Computed values

According to r²SCAN+U fit to orders, orthorhombic CrF₅K₂O (No. 63) has a width of the magnon spectrum from mapping the energies of magnetic orders onto a spin model of 0.000 meV, a Curie–Weiss temperature Θ_CW from exchange parameters fitted to magnetic orderings of -1 K and a magnon velocity v_m by energy-mapping analysis of 0.2 km s⁻¹. According to GGA-PBE, I (Cmce) has a total magnetic moment per atom of 0.0 μB per atom. At the a test of r²SCAN's magnetic order (no splitting calculated) level, Rb2RuO4 (Pnma) shows a mean altermagnetic spin-splitting energy calculated with the HSE06 hybrid functional of 0.000 eV. According to GGA-PBE, cubic AlNi (No. 198) has a total magnetic moment per atom of 0.0 μB per atom. According to HSE, tetragonal K₂SiTe₄Zn (No. 121) has a calculated energy gap of 1.7 eV. According to HSE, double perovskite CaO₆ReSr₂ has a HSE06 band gap of 0.99 eV. According to r²SCAN, monoclinic As₂ClO₄Yb (No. 14) (remark: the magnetic order is undecided) has a total magnetic moment per atom of 0.0 μB per atom. According to the learned potential PET-MAD (on structures that it relaxed and DFT didn't), YF3 (Cmcm) (ion: F, by: vacancy) has a F vacancy migration barrier from a machine-learned potential of 0.10 eV and a F vacancy migration barrier for 3D diffusion (machine-learning potential) of 0.37 eV.